Simulation summary

ruthenium dioxide (P4<sub>2</sub>/mnm, No. 136), He at a vacancy trap on the O sublattice, He with 3 Ru and 1 O neighbors
functional: r2SCAN
remark: run without spin, though r2SCAN would give the crystal moments; it has a very soft mode at the vacancy, so its vibrations are rough
imaginary vibrational energy ħω of He in the fixed host (lowest of three modes): 6 meV
vibrational energy ħω of He in the fixed host (middle of three modes): 37 meV
vibrational energy ħω of He in the fixed host (highest of three modes): 64 meV